Simulation summary

| crystal | space group | functional | mean atomic volume [Å3/atom] |
|---|---|---|---|
| Rb3Au8Sn6 | C2/m, monoclinic | r2SCAN | 27.9 |
| YTi2Si2 | I4/mmm, tetragonal | r2SCAN | 18.5 |